Simulation summary

According to HSE06 hybrid DFT, Mn on Ga's site next to interstitial F in wurtzite GaN (P63mc) (charge +2, spin 1/2, about Cs symmetry, nucleus: Ga with 4 N at 1.93 to 1.99 Å, 3.19 Å from the atom with the most spin, mean of 2 alike) (remark: may be spin-contaminated; the isotropic part lacks core polarization) has an A_iso(⁶⁹Ga) of 49.4 MHz and a b(⁶⁹Ga) (axial hf term, A∥ = a + 2b) of 3.83 MHz.